Calculated properties

Compound & Case & Functional & Remark & Result \\
\hline
the reaction Ru(acac)2(CO)2* → Ru(acac)2(CO)* + CO* on Ru(0001) & acac: acetylacetonate & RPBE//rev-vdW-DF2 & the reactant is unbound in this method, so this means little & transition-state energy relative to the adsorbed reactant 0.04 eV \\
transition state of the gas-phase oxygen transfer MoOCl3 + CO → MoCl3 + CO2 & quartet path & ωB97X-D3(BJ) & - & absolute value of the imaginary frequency 362 cm⁻¹; Mo···C separation in the additional bonding contact between the reactants 2.28 Å; Mayer bond order of the additional Mo–C bond between the two reactants 0.31; Hirshfeld partial charge summed over the first reactant's atoms -0.19 e; spin density summed over the first reactant's atoms 2.73 \\
amorphous 3:2:1 indium-gallium-zinc oxide & O atom (neighbours Ga at 1.83 Å (which has 4 O), In at 2.10 Å (6 O), In at 2.20 Å (6 O)), undefected host, quenched structure no. 2 & r²SCAN & not checked against measurements; a learned potential made the glass & initial-state O 1s core-level binding energy shift relative to the O average in the defect-free film -0.43 eV \\
MnP-type NiSi(010) / one sheet of h-BN / MnP-type NiSi(010) junction & listed from the bottom up, matched at 3:16:3 surface cells, strained by up to 2%, each crystal's close-packed rows turned from the last one's by 10° then 10°, taking the sheet's zigzag rows & PBEsol + Landauer transport & the same calculation in r2SCAN missed its lab check on sharp joins of pure metals; an idealized interface; a layer is distorted or partly rebuilt; a lower structure may exist & areal resistance 24.5 fΩ m²; average reflection probability R 93.5 %; Landauer conductance per unit cross-sectional area 0.03819 ×10¹⁵ S/m² \\